Simulation summary

crystal  theory  Pt-H distance (new bond in the first product) [Å]  Pt-H Mayer bond order (new bond in the first product)  Hirshfeld charge on the Pt in the first product [e]  B-C distance (new bond in the second product) [Å]  B-C Mayer bond order (new bond in the second product)  Hirshfeld charge on the B in the second product [e]
gas-phase ligand exchange PtH2(MeCp)(CH3) + BH3 → PtH3(MeCp) + BH2CH3  ωB97X-D3(BJ)  1.55  0.88  0.25  1.56  1.16  0.18